Calculated properties

1. O loss from adsorbed HCOOH to give CHOH* and O* on Rh(111) after preadsorption of 1.3 C5H5 per nm², 1.57 nm² cell: RPBE//rev-vdW-DF2 activation barrier from the adsorbed reactant 1.24 eV, reverse activation barrier from the separately adsorbed products 0.77 eV
2. reaction Al(CH3CH(CH2)CH3)(acac)* → Al(CH3CH(CH2)CH3)* + acac* on Al/Cu-terminated η2-CuAl(001) (axes b < c < a), acac: acetylacetonate: optB88-vdW//rev-vdW-DF2 (remark: the same calculation in rev-vdW-DF2 missed its lab check) activation barrier from the adsorbed reactant 1.77 eV
3. N₂H₄(ad) → NH₂NH(ad) + H(ad) on Mo(110) with toluene precoverage 1.1 nm⁻², 1.75 nm² cell: rev-vdW-DF2 (remark: this method missed its lab check on clean surfaces' barriers) activation barrier from the adsorbed reactant 0.50 eV, reverse activation barrier from the separately adsorbed products 1.84 eV
4. the reaction CH2NC* → CHNC* + H* on Al/Ru-terminated RuAl(110): RPBE//rev-vdW-DF2 (remark: the barrier may be far too high, as the path may not begin at the reactant's lowest pose) activation barrier from the adsorbed reactant 0.70 eV
5. the reaction Al(CH2CHCH2)(CH3)* → Al(CH3)* + CH2CHCH2* on Al-terminated NiAl(100): rev-vdW-DF2 (remark: this method missed its lab check) activation barrier from the adsorbed reactant 0.05 eV
6. the reaction Ru(hfac)2(CO)2* → Ru(CF3C(O)CC(CF3)O)(hfac)(CO)2* + H* on Ru(0001) precovered with 13.2 Al per nm², 1.59 nm² cell, hfac: hexafluoroacetylacetonate: r²SCAN+rVV10//rev-vdW-DF2 (remark: the same calculation in rev-vdW-DF2 missed its lab check on clean surfaces' barriers; the surface itself rearranges; an adsorbed state may be short-lived; the barrier may be too high, as the path starts above the reactants' lowest state; the layer rearranges into a higher form than its reference, and a lower one may exist; the search may have missed a lower arrangement of the layer) activation barrier from the adsorbed reactant 1.62 eV
7. dissociation of surface-bound SiH₃OC(CH₃)(CHC(CH₃)(O)) into surface-bound acetylacetonate (acac) and SiH₃ on Ni/Si-terminated NiSi(010) (axes b < a < c), acac: acetylacetonate: optB88-vdW//rev-vdW-DF2 (remark: the same calculation in rev-vdW-DF2 missed its lab check; a lower, chelated state may have been missed) activation barrier from the adsorbed reactant 0.60 eV
8. the reaction IrCp(CO)2* → IrCp(CO)* + CO* on Ir(211) precovered with 7.7 NH per nm², 1.82 nm² cell: optB88-vdW//rev-vdW-DF2 (remark: the same calculation in rev-vdW-DF2 missed its lab check on clean surfaces' barriers) activation barrier from the adsorbed reactant 0.43 eV, energy of the transition state relative to the gas-phase reactant -2.31 eV, energy of the transition state less that on the clean surface, both relative to the gas 2.35 eV